Computed values

| compound | space group | system | theory | result |
|---|---|---|---|---|
| Sr2La2O2Te3 | C2/m | - | r²SCAN | hole mass (harmonic mean over directions) 0.431 m_e |
| Y2SSe2 | Immm | - | r²SCAN | lowest optical phonon at the zone centre (negative if imaginary) 92.97 cm⁻¹; mean lattice thermal conductivity at 300 K 7.774 W/(m K); mean lattice thermal conductivity at 300 K with a single isotope of each element 7.909 W/(m K) |
| Zn2Ni3In | R-3m | - | r2SCAN+rVV10 | formation energy 0.1 eV/atom |
| half-Heusler LiAlSi | - | - | AM05 | shear modulus (Hill average) 56.14 GPa; Young's modulus (Hill average) 131.2 GPa; elastic constant C11 132.0 GPa; elastic constant C12 33.03 GPa; elastic constant C44 61.08 GPa; Poisson's ratio (Hill average) 0.169 |
| ZrSi2C3 | Imm2 | [010] axis strained by +3%, remaining dimensions unchanged | r²SCAN | lowest optical phonon at the zone centre (negative if imaginary) 177.8 cm⁻¹ |
| CuCo5 | P-62m | - | PBEsol+DMFT | largest lasting moment of a d shell in the paramagnet 0.881 μB; largest instantaneous moment of a d shell 1.637 μB; mass enhancement of the quasiparticles 2.487 |
| K2TiRuC6 | Fm-3m | on the lattice of K2TiRuO6 | HSE06 | density of states within about 0.2 eV of the Fermi level 0.346 states/eV per atom |
| Pb2BiInS5 | Cmc2_1 | keeping the Ba2BiInS5 lattice | CAM-B3LYP | calculated smallest direct gap 5.180 eV |